DFT results

According to DFT (r2SCAN), Y2ScRhGa3Sn2 (Amm2) has a perceptual lightness L* of 78, a CIELAB a* of -2, a b* (CIELAB color) of 2 and a C* of 3.

At the DFT (r2SCAN) level, Y8BSe4S3 (R-3m) shows a perceptual lightness L* of 64, a CIELAB a* of 8, a b* (CIELAB color) of 26 and a C* of 27.

According to DFT (r2SCAN), BaNi4In6 (I-42m) has a perceptual lightness L* of 81, a CIELAB a* of 0.00, a b* (CIELAB color) of 1 and a C* of 1.

At the DFT (r2SCAN) level, CaSc4Pt5 (P4/mmm) shows a perceptual lightness L* of 80, a CIELAB a* of -1, a b* (CIELAB color) of 25 and a C* of 25.

According to DFT (r2SCAN), NiRh2Sn4 (R-3m) has a perceptual lightness L* of 76, a CIELAB a* of 0.00, a b* (CIELAB color) of -1 and a C* of 1.

According to DFT (r2SCAN), La2Ag4ZnAl3 (P-4m2) has a perceptual lightness L* of 80, a CIELAB a* of -1, a b* (CIELAB color) of 4 and a C* of 4.

At the r2SCAN+rVV10 level, YZrTe4 (P2/m) shows a perceptual lightness L* of 69, a CIELAB a* of -2, a b* (CIELAB color) of 10 and a C* of 11.

According to r2SCAN+rVV10, KZr2Te6 (Amm2) has a perceptual lightness L* of 64, a CIELAB a* of 3, a b* (CIELAB color) of -4 and a C* of 5.